First-principles data

* orthorhombic HfTi2C (space group Cmmm): PBEsol volume 15.2 Å³ per atom
* In2Se3 (space group P-3m1): HSE06+D3 computed band gap 0.46 eV [measured: In2Se3 (phase not stated): band gap 1.3 eV (indirect, bulk)]
* hexagonal Hf2NS (space group P63/mmc): PBEsol volume 14.0 Å³ per atom
* PbS3 (space group P-421m): r2SCAN+rVV10 density 5.73 g/cm³, energy above competing phases 86 meV/atom, cohesive energy 3.33 eV/atom
* K2HfCl6 (space group I4/m): r2SCAN+rVV10 density 3.21 g/cm³, energy above competing phases -100 meV/atom, cohesive energy 4.14 eV/atom
* CaPbTi2O6 (space group Pmc21): r2SCAN formation energy -2.97 eV per atom
* monoclinic Hf3GeO8 (space group P2): r2SCAN, of the electrons alone, at long wavelengths refractive index 2.100, birefringence 0.072
* Ti6Ru5Cu3 (space group P4/mmm): PBE formation energy -0.54 eV per atom